Calculated properties

Formula & Symmetry & Theory & Remark & Formation enthalpy [eV per atom] \\
\hline
Bi2P2Se3 & #166 & PET-MAD-S 1.6 (machine-learned potential) & doubtful: it relaxed to a cell whose proportions differ from the given one's by over 8% & 0.1 \\